Simulation summary

Within RPBE on r²SCAN+rVV10 geometries, a ferroelectric o-phase (Pca21) HfO2 (111) layer between two grounded Ru (0001) contacts (6 cation planes thick, hcp Ru strained to fit the film, abrupt single-domain model, polarization counted from cubic fluorite, with 1/2 F added for each outermost cation at its top interface, at the bottom electrode) (remark: the same calculation in r2SCAN+rVV10 missed its lab check; includes any change in the interface's bonding) is found to have a change in the electron barrier on polarization switching (pointing away from the electrode minus toward it) of -0.16 eV.
Within HSE06 on r²SCAN geometries, an In atom (neighbours O at 2.07, 2.16, 2.18 and 2.31 Å; nearest metal Ga at 2.85 Å; 5.14 Å from the defect) with the most spin in its sphere at an O vacancy holding one H (charge 0; as H on metal; the missing O was bonded to 1 In, 1 Ga and 2 Zn; nearest metals Zn at 2.0 Å, Zn at 2.0 Å, Ga at 2.5 Å, In at 2.6 Å and Ga at 3.3 Å) in amorphous InGaZnO4 (remark: not checked against measurements; a learned potential made the glass; this method's Ga and In couplings were 30 to 70% too small in two measured radicals; the isotropic part lacks core polarization; this form is never the stable one in HSE06) is found to have an isotropic ¹¹⁵In hyperfine coupling of 3407 MHz, a principal ¹¹⁵In hyperfine value (smallest in size) of 3318 MHz, a principal ¹¹⁵In hyperfine value (middle in size) of 3322 MHz and a principal ¹¹⁵In hyperfine value (largest in size) of 3582 MHz.
Within PBEsol ΔSCF on r²SCAN geometries, a nearest-neighbor Al(Zr)–C(O) pair in monoclinic O2Zr (charge +3, on the O site with 3 Zr at 2.05 to 2.16 Å, atom: O with 1 C at 1.27 Å and 2 Zr at 2.18 to 2.37 Å, 1.3 Å from the defect) (remark: such values missed their lab check) is found to have a core-level O 1s binding-energy shift (relative to the same site in the perfect crystal) of 3.24 eV and a core-level O 1s binding-energy shift (relative to the mean over O's sites in the perfect crystal) of 3.01 eV.
Within HSE06-D3(BJ)//r²SCAN+rVV10, the etch step (*Ge)(*GeF)(*Si)SiF + H(g) → (*Ge)(*GeF)SiHF + *Si• (H• breaking the Si-Si back bond) on F-covered Si0.5Ge0.5(100) surface (2×1, 1 F on each dimer atom) (at a site with one Si that starts bonded to F at 1.59, Si at 2.35, Ge at 2.39 and Ge at 2.47 Å, whose 2.35 Å bond breaks, 1.22 nm² cell) (remark: its k-points omit Γ, so the gap may be too wide; one random arrangement of the alloy) is found to have a calculated gap of the thin slab with its surface states (before the step) of 1.82 eV, a highest occupied level of the slab (before the step, relative to vacuum) of -7.38 eV, a lowest unoccupied level of the slab (before the step, relative to vacuum) of -5.55 eV and a calculated gap of the thin slab with its surface states (with the products adsorbed) of 1.03 eV.
The band of the rock of CH2 bonded to two C (the lower in wavenumber of 2 such; 2 modes per cell) at the reacting site after the step Ru(EtCp)2 → C14H17Ru* + H* (Ru(EtCp)2 dissociates at a C-H bond of an ethyl's CH3) on bare Ir(111) (1.0 nm² cell) was studied in r²SCAN+rVV10 (remark: such values missed their lab check in r2SCAN+rVV10; the product may have lower forms), where its harmonic wavenumber of the band's lowest mode equals 332 cm-1 and its harmonic wavenumber of the band's highest mode equals 346 cm-1.
Within r²SCAN ΔSCF on r²SCAN+rVV10 geometries, an O atom (in C5H7NiO2; bonded to C and Ni; one of 2 alike) of the adsorbed product of the step O-H* + Ni(acac)2 → O-Ni(acac)* + Hacac on α-cristobalite SiO2(101) with 4.9 single silanols per nm² (coverage 0.61 per nm²) (remark: its lab check passed, but had no case like this; the product may have lower forms) is found to have a core-level O 1s binding energy (from the vacuum level of the adsorbate-free surface, calibrated to one measured line) of 537.55 eV, a core-level O 1s binding-energy shift (relative to the substrate's own line) of -0.43 eV, an initial-state part of the O 1s shift (relative to the substrate's own line) of 0.22 eV and a final-state (screening) part of the O 1s shift (relative to the substrate's own line) of -0.65 eV.
an isolated F adatom on Zn(0001) was studied in RPBE (remark: not checked against measurements), where its adsorption energy from the free atom (negative if bound) equals -3.867 eV.
An O atom (neighbours In at 2.07 Å (which has 4 O), Zn at 2.08 Å (4 O), In at 2.16 Å (6 O), In at 2.21 Å (6 O)) in amorphous indium gallium zinc oxide with an atomic ratio of In:Ga:Zn = 3:1:1 (defect-free quenched configuration #7, spectral broadening 1 eV, measured ZnO peak used as the energy calibration standard) was studied in r²SCAN with a full core hole (remark: such values missed their lab check; a learned potential made the glass), where its onset of the O K-edge absorption (where the cross-section reaches 0.25 Mb) equals 531.63 eV, its centroid of the O K-edge absorption (over 528 to 548 eV) equals 538.45 eV, its peak energy of the O K-edge absorption (1st of 2 peaks) equals 534.2 eV and its peak energy of the O K-edge absorption (2nd of 2 peaks) equals 537.5 eV.
the reaction of AlCl3 with Si2Cl6 to form Al(SiCl3)Cl2 and SiCl4 in the gas phase was studied in ωB97X-D3(BJ), where its Al-Si distance (new bond in the first product) equals 2.41 Å, its Al-Si Mayer bond order (new bond in the first product) equals 0.87, its Hirshfeld charge on the Al in the first product equals 0.46 e, its Si-Cl distance (new bond in the second product) equals 2.02 Å, its Si-Cl Mayer bond order (new bond in the second product) equals 1.25 and its Hirshfeld charge on the Si in the second product equals 0.34 e.
The removal of one surface atom as SiO(g) on initially bare 4H-SiC(11-20), after adsorbing 22.4 O per nm² (1.07 nm² cell) was studied in RPBE//r²SCAN+rVV10 (remark: not checked against measurements; a lower structure may exist; a rebuilt layer, which a real surface needn't reach; an upper bound), where its removal energy (at the easiest site found, with any ligands taken from the surface) equals 5.39 eV.
Within HSE, F on O's site next to Zr on Hf's site in HfO2 [Pca21] (in its lowest form at each charge) (remark: the supercell may bias an open shell's anisotropy; not checked against measurements) is found to have a transition level above the valence band top at a hydrostatic volume change of -1.5% (+1/0) of 5.368 eV, a transition level above the valence band top at a hydrostatic volume change of +1.5% (+1/0) of 5.265 eV, a transition level above the valence band top at -2% biaxial strain in the (001) plane (+1/0) of 5.336 eV, a transition level above the valence band top at +2% biaxial strain in the (001) plane (+1/0) of 5.279 eV, a transition level above the valence band top at -1% strain under uniaxial stress along [100] (+1/0) of 5.283 eV and a transition level above the valence band top at +1% strain under uniaxial stress along [100] (+1/0) of 5.342 eV.
Within r²SCAN+rVV10, a 5-layer stack of H-MoTe2 in AbA BcB CaC AbA CaC stacking (sites lettered from the bottom, anions in capitals) (remark: not checked against measurements) is found to have a mean electrostatic potential at layer 2's atoms minus layer 1's (from the bottom) of -45.2 mV, an electron transfer upward from layer 1 to layer 2 of 1.45 ×10¹² cm⁻², a mean electrostatic potential at layer 3's atoms minus layer 2's (from the bottom) of -53.7 mV, an electron transfer upward from layer 2 to layer 3 of 1.59 ×10¹² cm⁻², a mean electrostatic potential at layer 4's atoms minus layer 3's (from the bottom) of -50.6 mV and an electron transfer upward from layer 3 to layer 4 of 1.57 ×10¹² cm⁻².